First-principles data

B1 AlN, -3% isotropic strain within the (001) plane by GW (G0W0@LDA) => computed band-gap energy 5.82 eV; vs measured: unstrained AlN (P63mc): band gap = 6.23 eV (300 K)
monoclinic SnBaK2O4 (C2/m, monoclinic), +3.6% (100) biaxial strain, out-of-plane dimension fixed by DFT-PBEsol => computed band-gap energy 1.43 eV
In6AsSb5 (P3m1), +2% biaxial strain in the (0001) plane by DFT-PBEsol => computed band-gap energy 0.00 eV
monoclinic CuNi (C2/m, monoclinic), under +3.6% shear between [001] and [010] by PW91 => computed band-gap energy 0.00 eV